First-principles data

When O interstitial defect in a low-density amorphous InGaZnO4 network (5.53 g cm⁻³) (at a site where it rests at charge 0 as a peroxide ion, with O bonded to Ga at 1.86 Å, and O bonded to Zn at 2.12 Å, Zn at 2.14 Å, In at 2.22 Å) is calculated with r²SCAN (remark: a learned potential made the glass; not checked against measurements, and a related check on crystals missed; a single hole may be bound too weakly; one site in one model), the trap depth Ec − Et (0/−) is 0.75 eV and the trap level Et − Ev (0/−) is 0.75 eV.
We ran DD-PBE0 on self-trapped holes (a peroxide at charge +2) in amorphous In-Zn oxide (In:Zn = 5:1) (on atoms within a few Å of an O site at the top of the valence band, originally bonded to In at 2.16 Å, In at 2.16 Å, In at 2.25 Å, In at 2.49 Å) (remark: a learned potential made the glass; not checked against measurements, and a related check on crystals missed; one site in one model) and found that its trap depth Ec − Et (2+/0) is 1.38 eV and its trap level Et − Ev (2+/0) is 1.28 eV.
When substitutional F at the O site in a-InGaZnO with In:Ga:Zn = 3:2:1 (avg. of 3 sites, 2 In + 2 Ga around the substituted O position) is calculated with HSE (remark: a learned potential made the glass; not checked against measurements; some of its traps are shallow in r2SCAN, and may ionise in a larger cell), the trap depth Ec − Et (+/−) is -0.74 eV.
When an interstitially incorporated O2 molecule in amorphous gallium-zinc oxide (Ga:Zn molar ratio of 5:1) (at a void-edge site hosting molecular O2 (S = 1) at q = 0, neither O coordinated to a metal) is calculated with HSE (remark: a learned potential made the glass; not checked against measurements, and a related check on crystals missed; one site in one model), the trap depth Ec − Et (0/2−) is 0.90 eV, the trap depth Ec − Et (0/−) is 0.90 eV and the trap depth Ec − Et (−/2−) is 0.90 eV.